Compound; Space group; System; Theory; Association energy ((H_{i}-H_{i})^+2 formed from H_{i}^+1 + H_{i}^+1, positive means attraction) [eV]; Association energy ((H_{i}-H_{i})^0 formed from H_{i}^-1 + H_{i}^+1, positive means attraction) [eV]; Association energy ((H_{i}-H_{i})^-2 formed from H_{i}^-1 + H_{i}^-1, positive means attraction) [eV]
o-HfO2; Pca21; complex of interstitial H and interstitial H; PBE0; -0.10; 0.35; 0.31